First-principles data

Q: What does LAK give for a freestanding sheet of ZrHfS₄?
A: The electron affinity is 5.14 eV.

Q: What does r2SCAN give for a freestanding sheet of SnZrS₄?
A: The electron affinity is 6.31 eV.

Q: What does r2SCAN give for a freestanding sheet of AlS (at the lattice parameters of GaS) (remark: doubtful)?
A: The electron affinity is 3.84 eV.

Q: What does PBEsol give for a freestanding sheet of As₆SSe₄Te₄ (at the lattice parameters of Sb₆SSe₄Te₄) (remark: doubtful: a control may not isolate what it is meant to, or may not be quite as described)?
A: The electron affinity is 4.83 eV.

Q: What does WC give for a sheet of In2GaSe3?
A: The electron affinity is 4.02 eV.

Task: estimate the PBEsol result for a freestanding sheet of Sb₂SeTe₂ (uniaxial Δa/a0 = -1.5%, with a the shortest lattice vector) (remark: doubtful).
Answer: electron affinity 4.08 eV

Task: estimate the PBEsol result for a freestanding sheet of MoSe₂.
Answer: electron affinity 3.79 eV

Q: What does PBEsol give for a freestanding sheet of WMoS₄ (biaxially strained in plane by +1.5%)?
A: The electron affinity is 4.26 eV.